Q: What does harmonic transition-state theory on r²SCAN+rVV10//rev-vdW-DF2 give for the surface reaction AlH(CH3)2(ads) → Al(CH3)2(ads) + H(ads) on Al/Ni-terminated NiAl(110) initially covered with PF3 at 3.2 per nm² (0.94 nm² cell) (remark: the same calculation in rev-vdW-DF2 missed its lab check on clean surfaces' barriers)?
A: The log10 kf(200 °C) in s⁻¹ is 12.9, the log10 kf(300 °C) in s⁻¹ is 13.0, the log10 kf(400 °C) in s⁻¹ is 13.1, the common logarithm of the rate constant of the back reaction in s⁻¹ per site, at 300 °C and unit coverages is 11.3 and the log10 of the reactive sticking coefficient at 300 °C, neglecting site blocking by the layer is 0.0.

Task: estimate the harmonic transition-state theory on optB88-vdW//rev-vdW-DF2 result for the reaction Zr(N(CH3)2)2* → Zr(N(CH3)2)* + N(CH3)2* on Al-terminated D023-ZrAl3(110) (remark: the same calculation in rev-vdW-DF2 missed its lab check on barriers; a much lower path may exist; no saddle was found on the path).
Answer: log10 kf(200 °C) in s⁻¹ 2.4, log10 kf(300 °C) in s⁻¹ 4.3, log10 kf(400 °C) in s⁻¹ 5.7 and common logarithm of the rate constant of the back reaction in s⁻¹ per site, at 300 °C and unit coverages 4.1

Q: What does harmonic transition-state theory on r²SCAN+rVV10//rev-vdW-DF2 give for SiH3CH3* → SiH2CH3* + H* on Co/Si-terminated CoSi(100) with 2.6 acac per nm² (1.56 nm² cell, acac: acetylacetonate) (remark: the same calculation in rev-vdW-DF2 missed its lab check on clean surfaces' barriers; the slab's lower magnetic state isn't used)?
A: The log10 kf(200 °C) in s⁻¹ is 11.7, the log10 kf(300 °C) in s⁻¹ is 11.5 and the log10 kf(400 °C) in s⁻¹ is 11.4.

Task: estimate the harmonic transition-state theory on RPBE//rev-vdW-DF2 result for the reaction CHCHCHCHC* → CCHCHCHC* + H* on Al/Cu-terminated θ-CuAl2(101) (remark: the surface itself rearranges).
Answer: log10 kf(200 °C) in s⁻¹ 2.5, log10 kf(300 °C) in s⁻¹ 4.4, log10 kf(400 °C) in s⁻¹ 5.7 and common logarithm of the rate constant of the back reaction in s⁻¹ per site, at 300 °C and unit coverages 8.1